Calculations on the gas-phase dissociation Mo(CO)4(NMe3) → Mo(CO)4 + NMe3 with ωB97M-V//ωB97X-D3(BJ) (remark: not checked against measurements) yield a BDE at 0 K of 1.38 eV.
With B2GP-PLYP-D3(BJ)//ωB97X-D3(BJ), we obtain for the gas-phase dissociation MgCpH → MgH + Cp (remark: not checked against measurements) a BDE at 0 K of 3.69 eV.
Calculations on the gas-phase dissociation Mg(tBu)Cl → MgCl + tBu with ωB97M-V//ωB97X-D3(BJ) (remark: not checked against measurements) yield a BDE at 0 K of 2.10 eV.
Calculations on the gas-phase dissociation GaMe2(NEtMe) → GaMe(NEtMe) + CH3 with PBE0-D3(BJ)//ωB97X-D3(BJ) (remark: not checked against measurements) yield a BDE at 0 K of 3.17 eV.
Calculations on the gas-phase dissociation GaMeCl → GaCl + CH3 with ωB97M-V//ωB97X-D3(BJ) (remark: not checked against measurements) yield a BDE at 0 K of 0.81 eV.
Calculations on the gas-phase dissociation BH2(OtBu) → BH(OtBu) + H with B2GP-PLYP-D3(BJ)//ωB97X-D3(BJ) (remark: not checked against measurements) yield a BDE at 0 K of 4.31 eV.
With r2SCAN-D4//ωB97X-D3(BJ), we obtain for the gas-phase dissociation SiH3(CH2SiMe3) → SiH3 + CH2SiMe3 (remark: not checked against measurements) a BDE at 0 K of 3.44 eV.
With CCSD(T)//ωB97X-D3(BJ), we obtain for the reaction TeBr(g) → Te(g) + Br(g) (remark: not checked against measurements) a BDE at 0 K of 2.12 eV.
With CCSD(T)//ωB97X-D3(BJ), we obtain for the reaction IrO$_{2}$I$_{2}$(g) → IrOI$_{2}$(g) + O(g) (remark: not checked against measurements; some of this molecule's thresholds have a large triples correction) a BDE at 0 K of 3.47 eV.
Calculations on the reaction CF$_{2}$I(g) → CF$_{2}$(g) + I(g) with PBE0-D3(BJ)//ωB97X-D3(BJ) (remark: not checked against measurements) yield a BDE at 0 K of 1.10 eV.
With r2SCAN-D4//ωB97X-D3(BJ), we obtain for the reaction CH$_{2}$SiH$_{3}$(g) → SiH$_{3}$CH(g) + H(g) (parent molecule: silylmethyl radical) (remark: not checked against measurements) a BDE at 0 K of 4.32 eV.
Calculations on the gas-phase dissociation SnH2(OMe) → SnH2 + OCH3 with ωB97M-V//ωB97X-D3(BJ) (remark: not checked against measurements) yield a BDE at 0 K of 2.12 eV.